{"compound": "BiAs3", "space_group": "R-3m", "system": "(0001) surface, 11.0 Å film", "method": "WC", "calculated bandgap [eV]": 0.00}
{"compound": "Zr5Pb3Se (zirconium lead selenide)", "space_group": "P63/mcm, no. 193", "system": "Te_Se defect, substitution level 1/4", "method": "GGA-PBEsol", "substitution energy E_sub [eV]": 1.64}
{"compound": "In4AlN2As3", "space_group": "R3m, no. 160", "method": "GGA-PBEsol", "remark": "without LO-TO splitting", "highest phonon wavenumber at q = 0 (without LO–TO splitting) [cm^-1]": 677}
{"compound": "Fr2HCl", "space_group": "R-3m", "system": "Ba substituting for Fr, 1 in 14", "method": "GGA-PBEsol", "remark": "doubtful: the moment doesn't fit the electron count, so bands are partly filled on this k-mesh", "net spin magnetic moment per cell [μ_B]": 0.750, "largest local spin magnetic moment μ_spin [μ_B]": 0.023}
{"compound": "Ta7NbN8 (tantalum niobium nitride)", "space_group": "C2, no. 5", "system": "C_N defect (site 4 of 4), substitution level 1/24", "method": "HSE06", "substitution energy E_sub [eV]": 1.61}
{"compound": "Sc2CuGa2 intermetallic", "space_group": "P4/mbm, no. 127", "system": "neutral V_Ga defect, 30-atom simulation cell, with respect to the elemental phases", "method": "HSE06", "remark": "doubtful: it includes the strain energy of another functional's geometry", "formation energy E_f [eV]": 1.85}
{"compound": "TaMo3Se6Te2", "space_group": "P1, no. 1", "system": "neutral V_Mo defect (site 3 of 3), 24-atom simulation cell, with respect to the elemental phases", "method": "r²SCAN", "remark": "doubtful: it includes the strain energy of another functional's geometry", "formation energy E_f [eV]": 4.12}
{"compound": "ZrMo2Se4Te2", "system": "neutral Te vacancy (next to 1 Mo and 2 Zr) in a sheet, 27-atom cell", "method": "r²SCAN", "DOS near EF (about ±0.4 eV) [states/eV per atom]": 0.394}
{"compound": "Sc2Ta3C4", "space_group": "C2/m", "system": "(001) surface, 13.7 Å film", "method": "optB88-vdW", "remark": "doubtful: it includes the strain energy of another functional's geometry", "surface energy [J/m^2]": 1.85}
{"compound": "Nb8V2Mo intermetallic", "space_group": "C2/m, no. 12", "system": "(100) slab, 15.1 Å thin film", "method": "r²SCAN+SOC", "DOS near EF (about ±0.2 eV) [states/eV per atom]": 1.276}
{"compound": "Sr2Zn4Ga3Ge (strontium zinc gallium germanide)", "space_group": "C222, no. 21", "system": "In_Ga defect (4-fold site), substitution level 1/9", "method": "r²SCAN", "DOS near EF (about ±0.4 eV) [states/eV per atom]": 0.335}
{"compound": "Mg2HgZn2Se5", "space_group": "Cm", "system": "neutral O interstitial, 30-atom cell, from the pure elements", "method": "GGA-PBEsol", "formation energy E_f [eV]": -0.59}
{"compound": "Nb3B4 (niobium boride)", "space_group": "Immm, no. 71", "system": "(010) slab, 6.6 Å thin film", "method": "HSE06", "work function Φ [eV]": 4.48, "expt.": "Nb3B4 (Immm): work function = 3.89 eV (298 K)"}
{"compound": "Ti2NbPd intermetallic", "space_group": "P4/mmm, no. 123", "system": "(110) slab, 9.0 Å thin film", "method": "GGA-PBEsol", "surface energy [J/m^2]": 2.18}
{"compound": "Ba5Sb4 (barium antimonide)", "space_group": "Cmce, no. 64", "system": "(001) slab, 13.5 Å thin film", "method": "LDA", "remark": "doubtful: it includes the strain energy of another functional's geometry", "surface energy [J/m^2]": 0.54}
{"compound": "ZrNH(110) surface", "space_group": "F-43m, no. 216", "system": "3.5 Å thin film", "method": "GGA-PBEsol", "calculated minimum direct energy gap [eV]": 2.945}
{"compound": "Mo2V2S3Te5", "space_group": "P3m1, no. 156", "system": "neutral Vac_Mo defect (site 1 of 2), 36-atom simulation cell, with respect to the elemental phases", "method": "r²SCAN+rVV10", "remark": "doubtful: it includes the strain energy of another functional's geometry", "formation energy E_f [eV]": 3.72}
{"compound": "LiInW2O8", "space_group": "C2/c", "system": "Cu substituting for Li, 1 in 4", "method": "r²SCAN+D3(BJ)-ATM+SOC", "remark": "doubtful: it includes the strain energy of another functional's geometry", "substitution energy E_sub [eV]": 3.50}
{"compound": "monazite-type BiPO4", "system": "Si_P defect, Si doping level: 25%", "method": "r²SCAN", "net spin magnetic moment per cell [μ_B]": 0.998, "largest local spin magnetic moment μ_spin [μ_B]": 0.200}
{"compound": "BaIrCu intermetallic", "space_group": "C2/m, no. 12", "system": "(100) slab, 5.3 Å thin film", "method": "rVV10", "calculated bandgap [eV]": 0.00}
{"compound": "KLiS (potassium lithium sulfide)", "space_group": "P63/mmc, no. 194", "system": "Bi_S defect, substitution level 1/8", "method": "WC", "remark": "doubtful: the moment doesn't fit the electron count, so bands are partly filled on this k-mesh", "net spin magnetic moment per cell [μ_B]": 0.778, "largest local spin magnetic moment μ_spin [μ_B]": 0.183}
{"compound": "ZrTi4VN6", "space_group": "P1", "system": "neutral V-on-Ti antisite (site 4 of 4), 36-atom cell", "method": "r²SCAN", "DOS near EF (about ±0.4 eV) [states/eV per atom]": 0.402}
{"compound": "LaScAl2 intermetallic", "space_group": "P4/mmm, no. 123", "system": "(110) slab, 5.0 Å thin film", "method": "HSE06", "calculated bandgap [eV]": 0.00}
{"compound": "Y3GeC", "space_group": "Pm-3m, no. 221", "method": "r²SCAN", "average volume per atom [Å^3/atom]": 22.2}